Simulation summary

1. 2H-BaNiO3 (P63/mmc): r2SCAN lattice constant a 5.649 Å, lattice constant c 4.779 Å; vs observed: a = 5.631, c = 4.808 Å (hexagonal)